formula	symmetry	system	theory	conduction band minimum below the vacuum level [eV]
Sr2TiSnO6	I4/m	(1 0 0) slab, 5.6 Å thick film	r²SCAN	2.01